tetragonal LaCuOSe (No. 129), with the lattice vectors of LaCuOTe
functional: PBE
calculated smallest direct gap: 0.940 eV
observed: unstrained LaCuOSe (P4/nmm): band gap = 2.8 eV (direct)